Calculations on the (001) facet of Ge-I (H-passivated thin film, t = 4.3 Å) with PBE yield a surface energy γ relative to the bulk crystal and gas-phase H2 of 0.595 J m⁻².
Calculations on the (10-10) facet of hexagonal diamond Si (H-passivated thin film, t = 13.3 Å) with PET-OMat-S (machine-learned potential) yield a surface energy γ relative to the bulk crystal and gas-phase H2 of 0.081 J m⁻².
With LDA, we obtain for the (110) facet of zinc-blende Si0.5Sn0.5 (H-passivated thin film, t = 6.4 Å) (remark: doubtful: the pseudopotential, basis or grid may have caused an error) a surface energy γ relative to the bulk crystal and gas-phase H2 of 0.137 J m⁻².
Calculations on the (111) facet of cubic diamond (C) (H-passivated thin film, t = 4.1 Å) with MACE-MPA-0+D3(BJ) (machine-learned potential) yield a surface energy γ relative to the bulk crystal and gas-phase H2 of -1.373 J m⁻².